Computed values

compound  case  method  remark  In 3d core-level shift (CLS) from the mean In binding energy in the pristine film [eV]
a-InGaZnO4  In atom (neighbours O at 2.08, 2.14, 2.21 and 2.30 Å; H at 1.73 Å; nearest metal Zn at 3.23 Å; 1.73 Å from the defect) at interstitial H (charge -1; as H on metal; nearest metals In at 1.7 Å, Ga at 1.9 Å, Ga at 2.9 Å, In at 3.4 Å and In at 3.5 Å)  r2SCAN ΔSCF  not checked against measurements; a learned potential made the glass; usually not the lowest form at this charge; without the cell's charged background, about 0.2 eV higher per unit of positive charge  0.13